Computed values

[r2SCAN+rVV10] tetragonal Y4Se7 (space group P-42m, no. 111): density = 5.76 g/cm³, energy above competing phases = 29 meV/atom, cohesive energy = 5.28 eV/atom, states at Fermi level = 0.11 per eV per atom
[r2SCAN+rVV10] orthorhombic Mg3TeSe2 (space group Immm, no. 71): density = 4.47 g/cm³, energy above competing phases = 42 meV/atom, cohesive energy = 3.51 eV/atom
[PBEsol] Rh2O3 (space group R-3c): density = 8.09 g/cm³, energy above competing phases = 63 meV/atom [experimental value: density = 8.09 g/cm³ (corundum type)]
[r2SCAN] Ag2TeS3 (space group Cc): density = 5.14 g/cm³, energy above competing phases = -15 meV/atom, cohesive energy = 2.90 eV/atom
[r2SCAN] Hf2CS MAX phase (space group P63/mmc): density = 11.22 g/cm³, energy above competing phases = -46 meV/atom, cohesive energy = 7.36 eV/atom, states at Fermi level = 0.14 per eV per atom
[r2SCAN] Ni2TiAl (space group Fm-3m): density = 6.39 g/cm³, energy above competing phases = -53 meV/atom, cohesive energy = 5.03 eV/atom, states at Fermi level = 0.83 per eV per atom [experimental value: density = 6.38 g/cm³ (DO3)]
[r2SCAN+U] post-perovskite Fe2O3 (space group Cmcm): density = 5.55 g/cm³, energy above competing phases = 176 meV/atom [experimental value: Fe2O3 (haematite, R-3c): density = 5.2 g/cm³]
[r2SCAN+rVV10] hexagonal Pd2SbTe (space group P-6m2, no. 187): density = 9.12 g/cm³, energy above competing phases = 11 meV/atom, cohesive energy = 3.93 eV/atom, states at Fermi level = 0.48 per eV per atom
[r2SCAN] orthorhombic PtSc2 (space group Pnma, no. 62): density = 7.75 g/cm³, energy above competing phases = -56 meV/atom, cohesive energy = 5.63 eV/atom, states at Fermi level = 0.96 per eV per atom
[r2SCAN+rVV10] rhombohedral CuBiP2S6 (space group R-3, no. 148): density = 3.94 g/cm³, energy above competing phases = 17 meV/atom, cohesive energy = 3.58 eV/atom
[r2SCAN] tetragonal AlFe3Si2 (space group P4/mmm, no. 123): density = 6.58 g/cm³, energy above competing phases = 18 meV/atom, cohesive energy = 4.76 eV/atom, states at Fermi level = 0.51 per eV per atom
[r2SCAN+rVV10] tetragonal SnZnCuAgTe4 (space group I-4, no. 82): density = 6.00 g/cm³, energy above competing phases = 25 meV/atom, cohesive energy = 3.02 eV/atom
[r2SCAN+U+rVV10] triclinic Fe9Ca4O17 (space group P1, no. 1): density = 4.44 g/cm³, energy above competing phases = 26 meV/atom, states at Fermi level = 0.12 per eV per atom
[r2SCAN+rVV10] orthorhombic MgLi2F4 (space group Pbam, no. 55): density = 2.83 g/cm³, energy above competing phases = 35 meV/atom, cohesive energy = 4.68 eV/atom
[r2SCAN+rVV10] trigonal Y2CaTe3 (space group P-3m1, no. 164): density = 5.58 g/cm³, energy above competing phases = 19 meV/atom, cohesive energy = 4.74 eV/atom, states at Fermi level = 0.39 per eV per atom
[r2SCAN] Ba3In2O6 (space group I4/mmm): density = 6.41 g/cm³, energy above competing phases = -16 meV/atom, cohesive energy = 4.95 eV/atom